MPB, on r2SCAN with the gap of HSE06 run on tetragonal AgBaHSe in P4/nmm finished: minimum pitch between two waveguides at 633 nm = 674 nm